RPBE//r2SCAN+rVV10 gives the removal of one surface atom as GeCl(g) on mixed H/Cl-terminated Ge(110), made from the one-H-per-top-Ge-atom surface by replacing 2.2 H per nm² with Cl (1.36 nm² cell) (remark: not checked against measurements; an upper bound) a lowest-energy removal cost among the sites examined, any ligands taken off the surface of 3.02 eV.